Calculated properties

compound  space group  measured  theory  remark  formation enthalpy [eV atom⁻¹]
BaPtPb3  I4mm  -  optPBE-vdW  -  -0.5
ordered Ta0.25Nb1.75Pt  I4mm, #107  -  RPA@r2SCAN  -  -0.4
Au2CaGeS4  I222, #23  -  hybrid DFT (HSE06)  -  -0.7
SnZnAu2STe3  Cm, #8  -  DFT-PBEsol  -  -0.1
AuZr  P4/nmm, #129  -  DFT-PBEsol  -  -0.6
Hg4STe2Se  Cm, #8  -  PET-OMat-S+D3(BJ) (machine-learned potential)  -  -0.1
MoCs2Cl5  P4/mmm, #123  -  vdW-DF2  not the ground state  -1.8
FrLiCdTeSe  C2221  -  r2SCAN+SOC  -  -1.1
MgYLa2  Pmmm, #47  -  DFT (r2SCAN)  -  0.0
SrBaSeTe  R3m  -  PET-OMat-S+D3(BJ) (machine-learned potential)  -  -1.9
ordered Hf0.5Ti0.5N  I41/amd, #141  -  SevenNet-0 (machine-learned potential)  -  -1.8
ordered ZnSe0.5Te0.5  P-4m2, #115  -  DFT-PBEsol  -  -0.5
BaMgSiSn2  I-4m2, #119  -  hybrid DFT (HSE06)  -  -0.3
AuGeTe4  C2/m, #12  -  DFT (LDA)  doubtful: it includes the strain energy of another functional's geometry  -0.1
B5AlN4As2  P3m1, #156  -  DFT (r2SCAN)  -  -0.3
Al3P2As  I-4m2  -  DFT (LDA)  -  -0.6
BaAgCuSi  R3m  -  WC  doubtful: it includes the strain energy of another functional's geometry  -0.2
ordered Ga2Se2.5S0.5  Cm, #8  -  HSE06+D3(BJ)  -  -0.7
PtNiAl2  Cm  -  MACE-MPA-0 (machine-learned potential)  -  -0.8
AuSr2As  Fm-3m, #225  -  DFT-PBEsol  -  -0.9
GaAuMgSe3  Cm, #8  -  r2SCAN+D3(BJ)  doubtful: it includes the strain energy of another functional's geometry  -0.7
HfCa5BaO8  Immm, #71  -  DFT-PBEsol  -  -3.1
chalcopyrite ZnGeAs2  -  formation enthalpy -73.2 kJ/mol  hybrid DFT (HSE06)  -  -0.2
Cs5HBr4  I4/m, #87  -  DFT (r2SCAN)  -  -1.7